NaScIrH6 (space group F-43m) by PBEsol → crystallographic density D_x 5.68 g/cm³, DOS(E_F) 0.22 per eV per atom
Ni5AlSe (space group P4/mmm) by r2SCAN → crystallographic density D_x 7.87 g/cm³, signed distance to the hull of all other phases (positive above) 90 meV/atom, cohesive energy of the solid 4.48 eV per atom, DOS(E_F) 0.63 per eV per atom
PtSnS (space group No. 146) by r2SCAN+rVV10 → crystallographic density D_x 9.94 g/cm³, signed distance to the hull of all other phases (positive above) -118 meV/atom, cohesive energy of the solid 4.90 eV per atom; vs experiment: PtSnS (orthorhombic): density = 10.06 g/cm³ (X-ray density)
PtP2H2 (space group No. 14) by r2SCAN+rVV10 → crystallographic density D_x 6.35 g/cm³, signed distance to the hull of all other phases (positive above) 94 meV/atom, cohesive energy of the solid 3.96 eV per atom
Be2AlTe2Cl3 (space group C2) by r2SCAN+rVV10 → crystallographic density D_x 3.36 g/cm³, signed distance to the hull of all other phases (positive above) 95 meV/atom, cohesive energy of the solid 3.65 eV per atom
BaLaCuS3 (space group No. 11) by r2SCAN → crystallographic density D_x 4.56 g/cm³, signed distance to the hull of all other phases (positive above) 37 meV/atom, cohesive energy of the solid 5.08 eV per atom
L12 LuPd3 by r2SCAN → crystallographic density D_x 12.36 g/cm³, cohesive energy of the solid 5.08 eV per atom, DOS(E_F) 0.50 per eV per atom
thallium(I) arsenate (space group No. 173) by r2SCAN → crystallographic density D_x 7.26 g/cm³, signed distance to the hull of all other phases (positive above) -91 meV/atom, cohesive energy of the solid 3.75 eV per atom
LiI·H2O (space group No. 51) by r2SCAN+D4 → crystallographic density D_x 3.30 g/cm³; vs experiment: LiI(H2O) (phase not stated): density = 3.13 g/cm³
Mn3ZnN (space group No. 221) by PBE → crystallographic density D_x 7.22 g/cm³, signed distance to the hull of all other phases (positive above) -24 meV/atom, cohesive energy of the solid 3.83 eV per atom, DOS(E_F) 0.57 per eV per atom
SrCuTeF (space group No. 129) by r2SCAN+rVV10 → crystallographic density D_x 6.09 g/cm³, signed distance to the hull of all other phases (positive above) -2 meV/atom, cohesive energy of the solid 4.50 eV per atom
HfRhGe (space group P-62m) by r2SCAN → crystallographic density D_x 12.02 g/cm³, signed distance to the hull of all other phases (positive above) 9 meV/atom, cohesive energy of the solid 6.15 eV per atom, DOS(E_F) 0.56 per eV per atom
Ti6AgCd (space group No. 200) by r2SCAN → crystallographic density D_x 6.11 g/cm³, signed distance to the hull of all other phases (positive above) 69 meV/atom, cohesive energy of the solid 3.98 eV per atom, DOS(E_F) 0.99 per eV per atom
vanadium(V) oxide (space group No. 85) by r2SCAN+U+rVV10 → crystallographic density D_x 3.58 g/cm³, signed distance to the hull of all other phases (positive above) -57 meV/atom; vs experiment: V2O5 (orthorhombic, Pmmn): density = 3.35 g/cm³
CaPdP (space group No. 187) by r2SCAN → crystallographic density D_x 4.95 g/cm³, signed distance to the hull of all other phases (positive above) 11 meV/atom, cohesive energy of the solid 4.31 eV per atom, DOS(E_F) 0.42 per eV per atom
magnesium telluride (space group No. 194) by r2SCAN+rVV10 → crystallographic density D_x 4.01 g/cm³, signed distance to the hull of all other phases (positive above) 85 meV/atom, cohesive energy of the solid 3.10 eV per atom; vs experiment: MgTe (phase not stated): cohesive energy = 571 kJ/mol (heats of formation); MgTe (β, wurtzite, P63mc): density = 3.81 g/cm³
Ti2CrFe (space group Fm-3m) by r2SCAN → crystallographic density D_x 6.14 g/cm³, signed distance to the hull of all other phases (positive above) 76 meV/atom, cohesive energy of the solid 4.42 eV per atom, DOS(E_F) 0.84 per eV per atom
lithium metavanadate (space group No. 161) by PBE → crystallographic density D_x 3.58 g/cm³, signed distance to the hull of all other phases (positive above) 89 meV/atom, cohesive energy of the solid 5.58 eV per atom; vs experiment: LiVO3 (monoclinic, C2/c): density = 3.0005 g/cm³
Zr6CuBi2 (space group No. 189) by PBEsol → crystallographic density D_x 8.73 g/cm³, DOS(E_F) 0.88 per eV per atom
NaVO3 (space group R3c) by r2SCAN → crystallographic density D_x 3.78 g/cm³, signed distance to the hull of all other phases (positive above) 64 meV/atom, cohesive energy of the solid 5.29 eV per atom; vs experiment: NaVO3 (β, metamunirite, Pnma): density = 2.92 g/cm³ (calculated from unit cell, X-ray)
MgZn2As2 (space group No. 164) by r2SCAN+rVV10 → crystallographic density D_x 5.39 g/cm³, signed distance to the hull of all other phases (positive above) -29 meV/atom, cohesive energy of the solid 2.69 eV per atom
Na2SnO2 (space group P212121) by r2SCAN+rVV10 → crystallographic density D_x 4.09 g/cm³, signed distance to the hull of all other phases (positive above) 52 meV/atom, cohesive energy of the solid 3.87 eV per atom
BaPdIn (space group No. 198) by PBE → crystallographic density D_x 6.16 g/cm³, signed distance to the hull of all other phases (positive above) 19 meV/atom, cohesive energy of the solid 3.22 eV per atom, DOS(E_F) 0.61 per eV per atom
BaGaSn (space group No. 156) by r2SCAN+rVV10 → crystallographic density D_x 5.74 g/cm³, signed distance to the hull of all other phases (positive above) 10 meV/atom, cohesive energy of the solid 3.59 eV per atom, DOS(E_F) 0.43 per eV per atom